We ran DFT (PBE) on a neutral Al vacancy in La3Al2GaO9 (P-3m1) (45-atom cell) and found that its avg. 1NN radial relaxation around the defect (+ outward, − inward) is 0.134 Å and its largest atomic shift in the host crystal is 0.342 Å. When a V_Ge^× center in GeSi2N4 (Cc) (28-atom cell) is calculated with DFT (PBE), the total spin moment per cell is 4 μ_B.